Calculated properties

1. SF6 adsorbed on the clean p(2×2) Si0.5Ge0.5(100) surface with buckled dimers, not dissociated, surface concentration 0.82E14 cm-2: r2SCAN+rVV10 (remark: one random arrangement of the alloy; at best metastable, as a reacted form is lower in r2SCAN+rVV10) shortest non-bonded adsorbate F to surface Si distance 3.28 Å, largest change in S-F bond length on adsorption 0.007 Å